Computed values

AgCuMgGeTe4 (space group No. 82), temperature: 900, bands: hse06, carriers: holes, doping: 19 / phonons at Γ and the response to a field (r2SCAN) / static permittivity, as AMSET was given it 12.9 / polar phonon's effective energy 24 meV
BeGeSb2 (space group No. 122) / phonons at Γ and the response to a field (r2SCAN+rVV10) / static permittivity, as AMSET was given it 14.7 / polar phonon's effective energy 17 meV